harmonic transition-state theory on optB88-vdW//rev-vdW-DF2 run on splitting of Al(C₂H₅)F* into AlF* and C₂H₅* on the Al₃Ti(110) surface with aluminum as the outermost layer (remark: the same calculation in rev-vdW-DF2 missed its lab check on barriers) finished: log10 of the forward rate constant in s⁻¹ (200 °C) = 7.4, log10 of the forward rate constant in s⁻¹ (300 °C) = 8.3, log10 of the forward rate constant in s⁻¹ (400 °C) = 9.0, log10 of the backward rate constant in s⁻¹ (300 °C, per site at unit coverages) = 12.7